Computed values

LAK with a full core hole on r²SCAN geometries gives an O atom (neighbours Ga at 2.01 Å (which has 5 O), In at 2.14 Å (5 O), In at 2.15 Å (6 O), In at 2.37 Å (6 O)) in amorphous indium-gallium oxide (2:1 In:Ga) (defect-free, quenched sample 4, 1 eV broadening, energy scale calibrated to ZnO's measured peak) (remark: not checked against measurements; a learned potential made the glass) an O K-edge absorption cross section at the 1st of 3 peaks of 1.10 Mb, an O K-edge XANES peak height (absolute cross section, 2nd of 3 peaks) of 0.60 Mb and an O K-edge XANES intensity at the top of peak 3 of 3 (as a cross section) of 0.76 Mb. r²SCAN with half a core hole predicts that an O atom (neighbours Ga at 1.86 Å (which has 4 O), Ga at 1.89 Å (5 O), In at 2.10 Å (5 O); 2.72 Å from the defect) at an O vacancy (charge 0; the missing O was bonded to 2 Ga; nearest metals Ga at 1.6 Å, Ga at 1.7 Å, Ga at 2.6 Å, In at 3.3 Å and In at 3.5 Å) in amorphous indium-gallium oxide (1:2 In:Ga) (1 eV broadening, energy scale calibrated to ZnO's measured peak) (remark: not checked against measurements; a learned potential made the glass) has an O K-edge absorption cross section at the 1st of 2 peaks of 1.11 Mb and an O K-edge XANES peak height (absolute cross section, 2nd of 2 peaks) of 0.49 Mb. r²SCAN with half a core hole gives an O atom (neighbours Zn at 1.83 Å (which has 3 O), Zn at 1.96 Å (4 O), Zn at 2.02 Å (4 O), In at 2.40 Å (6 O); 2.82 Å from the defect) at an O vacancy (charge +2; the missing O was bonded to 1 Ga and 3 Zn; nearest metals Zn at 2.2 Å, Ga at 2.2 Å, Zn at 2.2 Å, Zn at 2.6 Å and Ga at 3.2 Å) in amorphous InGaZnO_x (In/Ga/Zn molar ratio 2/1/3) (1 eV broadening, energy scale calibrated to ZnO's measured peak) (remark: not checked against measurements; a learned potential made the glass; includes a lasting rearrangement of the glass) an O K-edge absorption cross section at the 1st of 4 peaks of 1.00 Mb, an O K-edge XANES peak height (absolute cross section, 2nd of 4 peaks) of 1.03 Mb, an O K-edge XANES intensity at the top of peak 3 of 4 (as a cross section) of 0.67 Mb and an oxygen K-edge X-ray absorption cross section at peak 4 of 4 of 0.52 Mb. r²SCAN with half a core hole predicts that an O atom (of a hydroxyl; neighbours Ga at 1.86 Å (which has 4 O), Zn at 1.95 Å (4 O); H at 0.973 Å; 0.97 Å from the defect) at interstitial H (charge +1; as a hydroxyl; nearest metals Ga at 2.4 Å, Zn at 2.6 Å, Zn at 2.9 Å, Ga at 3.2 Å and Zn at 3.2 Å) in amorphous Ga-Zn oxide (Ga:Zn = 1:1) (1 eV broadening, energy scale calibrated to ZnO's measured peak) (remark: not checked against measurements; a learned potential made the glass; includes a lasting rearrangement of the glass) has an O K-edge absorption cross section at the 1st of 2 peaks of 1.75 Mb and an O K-edge XANES peak height (absolute cross section, 2nd of 2 peaks) of 0.57 Mb.